HgZn4Se5 [R3m] by HSE06+D3 => ΔHf -0.70 eV atom⁻¹